Simulation summary

Q: What does r²SCAN give for La5RuIn (space group P4/mmm)?
A: The theoretical energy gap is 0.00 eV.